{"formula": "Li5Ge3", "sg": "P63/mcm", "xc": "r2SCAN meta-GGA", "D_calc [g cm⁻³]": 3.18, "signed distance to the hull of all other phases (positive above) [meV atom⁻¹]": 123, "cohesive energy per atom [eV/atom]": 2.68, "N(EF) [per eV per atom]": 0.32}